crystal	space group	system	theory	remark	result
NiCu₂Zn₃(10-10) slab	P-3m1	7.1 Å thick film	DFT-HSE06	-	theoretical band gap 0.00 eV
YScZnIn	P4₂/mmc	-	DFT-HSE06	-	volume per atom 22.9 Å³/atom
Ru₂RhNi₂Al₅	P4mm	-	DFT-PBEsol	-	lowest zone-center optical phonon frequency (negative if imaginary) 85.38 cm⁻¹
Sr₂InGa₃O₈	R-3m	-	DFT-HSE06	-	volume per atom 13.1 Å³/atom
TiCu₂Ag₂Al	Amm2	-	DFT (LDA)	-	electronic density of states near the Fermi level (within about 0.4 eV) 0.395 states/eV per atom
Sr₃MgN	R-3m	N-site P (P(N)), substitution level 1/7	DFT-PBEsol	-	ΔE_sub -0.64 eV
Sn₅Se₅S(100) slab	C2/m	6.1 Å thick film	r2SCAN+SOC	-	workfunction 4.81 eV
Ca₂CoPt₃Si₄	P-4m2	-	DFT-HSE06	doubtful: the run may have ended in a false, metastable or unconverged electronic or spin state	electronic density of states near the Fermi level (within about 0.4 eV) 0.332 states/eV per atom; spin polarization ratio near the Fermi energy 1.46 %; largest local spin magnetic moment μ_spin 1.329 μ_B
Pb₂RuBiO₆	-	film, in (001) orientation,, film thickness ~8 Å, plane indexed on the ordered lattice, Sn replacing the outermost Pb atoms	DFT-PBEsol	-	net spin moment 0.24 μB/atom
Li₂TeCl₆	P-31m	-	HSE06+D3	-	theoretical Eg (direct) 3.576 eV; directionally averaged hole effective mass (harmonic mean) 2.099 m₀
SrZnIn3	Fmm2	-	PET-OMat-S (machine-learned potential)	-	bulk modulus 39 GPa
CrBr₂ (chromous bromide)	P4₂/mnm	(001)-oriented surface, 5.6 Å thick film	DFT-HSE06	-	VBM depth below vacuum 6.84 eV
Y₃Co₂Sn₃(010) slab	C2/m	10.8 Å thick film	DFT-PBEsol	-	γ_surf 1.59 J/m2
Pd2TeSe6	P-31m	(0001) surface, 19.4 Å film	HISS	-	theoretical band gap 0.00 eV
Nb₃Te₅	P1	-	DFT-r2SCAN	-	cell parameter a 6.552 Å; b 8.009 Å; c-axis length 8.871 Å
CoI₃	R-3	-	rVV10	doubtful	effective mass of electrons 1.71 m₀